First-principles data

Compound	Theory	Remark	W<sub>sep</sub> [J m-2]
Σ29(423)[11-2] STGB in a bicrystal of fcc Al	RPBE	not checked against measurements	1.23
(211) twinning interface in monoclinic HfO<sub>2</sub>	PBEsol	not checked against measurements; may depend on the cell's size	1.96
Σ77 (645)[11-2] symmetric tilt grain boundary in CsCl-type NiAl	RPBE	not checked against measurements; a lower structure may exist; the cut leaves faces that lie above the crystal's plain ones; may depend on the cell's size	2.93
Σ17 [1-10] symmetric tilt boundary with (334) boundary planes in CsCl-type IrAl	r²SCAN	not checked against measurements	3.48